First-principles data

* Nb₂Mo₃ (P4/mmm), (110)-oriented surface, d_slab = 6.7 Å: HSE (remark: doubtful: it includes the strain energy of another functional's geometry) surface energy per unit area 3.10 J/m2
* SnGe (P-1), In substituting for Sn (site 2 of 3), 1 in 12: r²SCAN lattice constant a 4.329 angstrom, b-axis length 7.524 angstrom, c-axis length 11.38 angstrom, mean dopant–neighbour distance over the 4 closest atoms 2.703 angstrom, lattice volume change on a per-atom basis -0.087 %
* Pd2AuAgSn4 (P-3m1), neutral Au vacancy, 32-atom cell: r²SCAN mean radial displacement of the defect's first coordination shell (positive outward) -0.078 angstrom, maximum atomic displacement in the host lattice 0.096 angstrom
* Pt₃Ag₅ (P4/mmm), (110)-oriented surface, d_slab = 7.9 Å: r²SCAN average nearest-neighbor distance ⟨dNN⟩ 2.784 angstrom, film thickness t from the outermost nuclear positions 6.159 angstrom, minimum atomic pair distance r_min 2.664 angstrom
* cadmium hexafluorozirconate (Fm-3m), (001)-oriented surface, d_slab = 8.4 Å: r²SCAN+rVV10 ionization potential (IP) 10.33 eV
* Sr₂AuGa₄Ge₃ (P-4m2), neutral point defect Srᵢ, periodic cell with 40 atoms: GGA-PBEsol density of states within about 0.4 eV of the Fermi energy 0.323 states/eV per atom
* W3Mo3RuIr (R3), neutral Ru-on-Ir antisite, 32-atom cell: r²SCAN+SOC density of states within about 0.4 eV of the Fermi energy 0.946 states/eV per atom
* Ti3In2Se6 (C2/m): GGA-PBEsol bulk modulus 45 GPa
* rutile hafnia: r²SCAN direction-averaged hole mass mh (harmonic mean) 1.927 mₑ
* Ca₃Mg₄Y₂, slab cut parallel to the (0001) plane, ~10 Å thick, indexed on the ordered crystal's axes, outermost Ca replaced by Ba: HSE computed band-gap energy 0.00 eV
* Co₂Pt₃ (I4/mmm): HSE density of states within about 0.2 eV of the Fermi energy 0.397 states/eV per atom, spin polarization near the Fermi level -37.04 %, maximum site-projected spin moment 2.397 Bohr magnetons
* AlB2-type magnesium diboride, point defect Ge_Mg, 1 out of 8: LDA density of states within about 0.4 eV of the Fermi energy 0.220 states/eV per atom
* CeCuOS (P4/nmm), (100)-oriented surface, d_slab = 3.8 Å: vdW-DF2 ionization potential (IP) 3.89 eV
* In2Ga6N7Sb (Pm), O substituting for N (site 5 of 7), 1 in 14: r²SCAN density of states within about 0.4 eV of the Fermi energy 0.089 states/eV per atom
* CsMg₂Zn₂As₃ (P-4m2): r²SCAN+D3(BJ) computed largest gap near EF 1.323 eV, computed electronic gap between occupied and empty levels 1.323 eV
* cesium hexachloroselenate (Fm-3m), (110)-oriented surface, d_slab = 14.5 Å: HSE computed band-gap energy 3.60 eV
* Ca4Zn2N2BiSb (I4/mmm): PET-OMAD-S (machine-learned potential) bulk modulus 69 GPa
* CaIrO3-type magnesium metagermanate, point defect Mn_Ge, 1 out of 6: r²SCAN total spin moment per cell 3 Bohr magnetons, maximum site-projected spin moment 2.639 Bohr magnetons
* Ni₈AgCu₄Sn₃ (Pmmm), point defect Cd_Sn (site 1 of 2), 1 out of 6: MACE-MPA-0 (machine-learned potential) substitution energy E_sub 0.92 eV
* Mn4ZnN3 (P63/mmc): SCAN+rVV10 density of states within about 0.4 eV of the Fermi energy 0.482 states/eV per atom, spin polarization near the Fermi level 10.02 %, maximum site-projected spin moment 3.690 Bohr magnetons
* LaGe3 (R-3m): PBEsol+D3(BJ) formation energy -0.64 eV/atom
* SrRhZn, slab cut parallel to the (100) plane, ~9 Å thick, indexed on the ordered crystal's axes, outermost Rh replaced by Ru: rMS-RPBEl total magnetic moment per atom 0.12 μB per atom
* Ag₅Cu₄ (P31m), (10-10)-oriented surface, d_slab = 16.5 Å: N12 (remark: doubtful: it includes the strain energy of another functional's geometry) surface energy per unit area 1.10 J/m2
* Mn₂Fe₅Co (R3m), (11-20)-oriented surface, d_slab = 4.8 Å: GGA-PBEsol (remark: doubtful) total magnetic moment per atom 1.00 μB per atom
* Au₆AgIn₂ (P4₂/mnm): GGA-PBEsol formation energy -0.13 eV/atom
* ordered Cd₀.₂Hg₀.₈S₀.₅Se₀.₅ (Cm), point defect Cu_Hg (site 8 of 8), 1 out of 16: HSE computed largest gap near EF 0.247 eV, computed electronic gap between occupied and empty levels 0.000 eV
* La2PdAs (Cmcm), neutral As vacancy, 32-atom cell: r²SCAN density of states within about 0.4 eV of the Fermi energy 0.704 states/eV per atom
* Cd₂ZnS₂Se (Cm): GW (G0W0 from r²SCAN) computed largest gap near EF 1.920 eV, computed electronic gap between occupied and empty levels 1.920 eV
* Tl4SSe (C2/m), (010) surface, 6.5 Å film: HSE electron affinity (EA) 3.16 eV
* Ba₂CN₂BrI (Cm), neutral point defect N_Br, periodic cell with 28 atoms: HSE mean radial displacement of the defect's first coordination shell (positive outward) -0.181 angstrom, maximum atomic displacement in the host lattice 0.309 angstrom
* ruthenium trioxide (P6₃22), point defect S_O, 1 out of 18: OFR2 density of states within about 0.4 eV of the Fermi energy 0.506 states/eV per atom
* CoFe (P4mm), point defect Al_Co (site 3 of 4), 1 out of 16: r²SCAN density of states within about 0.4 eV of the Fermi energy 0.506 states/eV per atom, spin polarization near the Fermi level -48.41 %, total spin moment per cell 71.97 Bohr magnetons, maximum site-projected spin moment 2.877 Bohr magnetons